Computed values

Q: What does PBE give for Si3C2Ge (C2)?
A: The smallest interatomic separation is 1.937 Å.

Task: estimate the PET-OMat-S (machine-learned potential) result for a neutral Au vacancy (12-fold site) in Au5Cd8 (I-43m) (26-atom cell, Cd-rich).
Answer: defect formation enthalpy ΔHf -0.3 eV

Q: What does PBE+D3(BJ) give for the θ-Al2O3(1 0 0) surface (C2/m, No. 12) (film 5.7 angstroms in thickness)?
A: The electron affinity (EA) is 2.8 eV.
In experiments on Al2O3 (phase not stated), the electron affinity is 1.92 eV.

Q: What does PBEsol give for the TiAl(0 1 0) surface (C2/m, No. 12) (film 10.2 angstroms in thickness)?
A: The γ_surf is 2.0 J/m².

Q: What does HSE06 give for a Cd atom occupying a Li lattice site (9-fold site) in Na3As-type Li3P (+2% biaxial strain in the (0001) plane, 1/54 doping)?
A: The calculated width of the largest electronic gap close to EF is 0.687 eV, the calculated highest occupied to lowest unoccupied eigenvalue gap is 0.000 eV and the max. atomic spin moment ms is 0.075 μ_B.

Q: What does PBE give for Rb3Cl2Br (P-6m2, No. 187)?
A: The unit cell dimension a is 4.668 Å and the cell length c is 12.52 Å.

Q: What does MACE-MPA-0 (machine-learned potential) give for the (10-10) surface of C14 YOs2 (P63/mmc) (9.1 Å film)?
A: The γ_surf is 1.8 J/m².

Q: What does PBE give for TiCo2Be (Fm-3m, No. 225)?
A: The mean magnitude of the group velocity on the Fermi surface is 3.184 10⁵ m/s.